Computed values

[r²SCAN] Ca₂La₃Ge₅ (C222₁): calculated electronic band gap = 0.00 eV
[r2SCAN+U] V₄O₉(OH) (Aem2): net spin moment = 0.00 μB/atom
[r²SCAN] LiNiPd₂ (P4/mmm) (remark: the magnetic order is undecided): net spin moment = 0.36 μB/atom
[r²SCAN] Mg₂O (P3̄m1): E_f = -1.72 eV atom⁻¹
[r2SCAN+U] LaTi₃O₆ (C2/c): net spin moment = 0.00 μB/atom
[r2SCAN+U] Sr₂YCoO₅ (P2₁/c): calculated smallest direct gap = 1.89 eV
[r²SCAN] LaMnCoSi₂ (P4/nmm) (remark: the magnetic order is undecided): net spin moment = 0.12 μB/atom
[a fit to the RPA's screening (on r2SCAN's bands)] YBeBO4 (I-4): inverse range of the dielectric screening = 1.50 Å⁻¹